First-principles data

formula  space group  system  functional  result
monoclinic C4O6  P21/c  at 4 GPa  HSE06+D3(BJ)  average volume per atom 9.8 A^3/atom
MgInAlSeS3  P1  -  PBEsol  bulk modulus B0 34 GPa
ZrNi6Si4  P-6m2  -  HSE12s  DOS near EF (about ±0.4 eV) 0.358 states/eV per atom
triclinic Hf2Hg3Cs2S8  P-1  -  PBEsol  lowest zone-center optical phonon frequency (negative if imaginary) 22.97 cm^-1; average ε∞ 5.477; long-wavelength index of refraction (isotropic average) 2.340
hcp Ru  P63/mmc  -1.5% uniaxial strain along [11-20]  GFN1-xTB (tight binding)  lowest zone-center optical phonon frequency (negative if imaginary) 155.3 cm^-1
orthorhombic ZnHg4S4Te  Imm2  -  HSE06  ΔEf -0.36 eV per atom
orthorhombic Ga4CaBaO8  Imm2  at 10 GPa  r²SCAN+D3(BJ)-ATM  average ε∞ 3.384; long-wavelength index of refraction (isotropic average) 1.839
trigonal Zn3Mg3Se4Te2  P3m1  -  HSE12  calculated smallest valence-to-conduction band gap at the same k-point 2.215 eV
rhombohedral Al2Bi2BaO7  R32  (0001)-plane biaxial strain: +1.5%  HSE06  lattice parameter a 5.607 angstrom; unit-cell parameter c 24.06 angstrom; theoretical density 5.484 g/cm3; mean NN distance 1.897 angstrom; shortest bond length from Bi to its first coordination sphere 2.063 angstrom; longest Bi bond length in the first coordination shell 2.063 angstrom
Mg5ZnSe2Te4  P3m1  -  PBEsol  lowest zone-center optical phonon frequency (negative if imaginary) 22.55 cm^-1; average ε∞ 5.919; long-wavelength index of refraction (isotropic average) 2.433
BaAlSiN3  P21  -  PBEsol  CBM effective mass 0.54 m_0
rhombohedral W2TaN3  R32  -  optB88-vdW  ΔEf -0.63 eV per atom